- amorphous indium zinc oxide with an atomic In:Zn ratio of 1:5, hydroxyl's O at interstitial H (charge -1; with two electrons trapped on metals): HSE06 on r²SCAN geometries (remark: such values missed their lab check; a learned potential made the glass; most sites may ionize in a larger cell; some sites include a lasting rearrangement of the glass; most sites are probably less stable than at charge +1) average absolute ¹⁷O quadrupole coupling constant C_Q for 24 sites 4.98 MHz, lower end of the range of ¹⁷O C_Q magnitudes across 24 sites 3.13 MHz, 24-site maximum of the magnitude of C_Q = eQV_zz/h for O-17 7.04 MHz, standard deviation (1σ) of the magnitude of the ¹⁷O quadrupolar coupling constant C_Q over 24 sites 1.11 MHz, ¹⁷O C_Q magnitude (mean of the 8 sites with 1 In and 2 Zn neighbors) 4.44 MHz, mean magnitude of the nuclear quadrupole coupling constant C_Q of ¹⁷O over the 3 sites bonded to 2 Zn 5.48 MHz
- In-Ga-Zn oxide (amorphous, 2:1:1 metal atomic ratio), O atom (of those within 4 Å) whose 1s level changes most at an O vacancy (charge 0): LAK on r²SCAN geometries (remark: such values missed their lab check; a learned potential made the glass; some sites may ionize in a larger cell; some sites include a lasting rearrangement of the glass) average absolute ¹⁷O quadrupole coupling constant C_Q for 33 sites 3.01 MHz, lower end of the range of ¹⁷O C_Q magnitudes across 33 sites 1.63 MHz, 33-site maximum of the magnitude of C_Q = eQV_zz/h for O-17 5.51 MHz, standard deviation (1σ) of the magnitude of the ¹⁷O quadrupolar coupling constant C_Q over 33 sites 1.09 MHz, mean absolute value of C_Q(O-17) over the 6 sites bonded to 2 In, 1 Ga plus 1 Zn 2.74 MHz